Simulation summary

GFN1-xTB (tight binding) predicts that GeSiC2 in P-6m2 (-0.5% uniaxial strain along [11-20]) has an E_strain of 0.433 meV/atom and a uniaxial stress (tension positive) of -1.524 GPa.